Calculated properties

Crystal; Symmetry; Method; Shear modulus (Hill average) [GPa]; Young's modulus (Hill average) [GPa]; Poisson's ratio (Hill average); Vickers hardness (empirical estimate) [GPa]; Longitudinal speed of sound in a polycrystal [km/s]; Transverse speed of sound in a polycrystal [km/s]
orthorhombic In2AlPAs2; Imm2; PET-OMat-S (machine-learned potential); 30.51; 77.69; 0.273; 4.606; 4.612; 2.576